SBN50 (space group #10) / r2SCAN (remark: doubtful: the cell and its end members may not have kept one structure) / energy of mixing from BaNb2O6 and SrNb2O6 in the Pbam structure: 3.792 meV/atom